At the hybrid DFT (HSE06) level, an O vacancy with added F near the interface of SiO2 on the polar faces of 4H-SiC (0.7 Å into the amorphous SiO2 from interface 2, the C face, (000-1), of 4H-SiC against SiO2) (remark: one site in one model; its depth differs with its charge; not checked against measurements) shows a fluorine binding energy (> 0 if bound) relative to the interstitial 7.3 Å within 4H-SiC, E_F at the VBM of 4H-SiC of 4.36 eV, a binding energy (bound if positive) versus interstitial F at a depth of 7.3 Å in 4H-SiC, Fermi energy at mid-gap of 4H-SiC of 4.99 eV and an energy gained by moving F from an interstitial site 7.3 Å into 4H-SiC to the bound site, E_F at the conduction-band edge of 4H-SiC of 4.75 eV.